Computed values

formula & system & functional & remark & result \\
\hline
amorphous indium-zinc oxide (2:1 In:Zn) & O atom (bonded to 4 Zn at 1.91 to 2.01 Å), undefected host, quenched structure no. 8 & HSE06 on r2SCAN geometries & such values missed their lab check; a learned potential made the glass & ¹⁷O C_Q 2.45 MHz \\
non-crystalline In–Ga–Zn oxide with [In]:[Ga]:[Zn] = 1:2:1 & O atom (bonded to 1 Ga and 3 Zn at 1.90 to 2.12 Å), undefected host, quenched structure no. 8 & HSE06 on r2SCAN geometries & such values missed their lab check; a learned potential made the glass & ¹⁷O C_Q 1.88 MHz \\
amorphous In-Ga-Zn oxide (In:Ga:Zn = 4:1:1) & O atom (bonded to 2 Ga and 1 Zn; 4.00 Å from the defect) at an O vacancy (charge 0; the missing O was bonded to 2 In, 1 Ga and 1 Zn; nearest metals Zn at 1.7 Å, Ga at 1.7 Å, In at 2.4 Å, In at 2.4 Å and Ga at 3.3 Å) & HSE06 on r2SCAN geometries & such values missed their lab check; a learned potential made the glass & ¹⁷O C_Q 5.33 MHz \\
amorphous indium-gallium oxide (2:1 In:Ga) & O atom (bonded to 3 In at 2.07 to 2.11 Å), undefected host, quenched structure no. 6 & r²SCAN & such values missed their lab check; a learned potential made the glass & ¹⁷O C_Q 2.81 MHz; electric field gradient asymmetry parameter 0.49 \\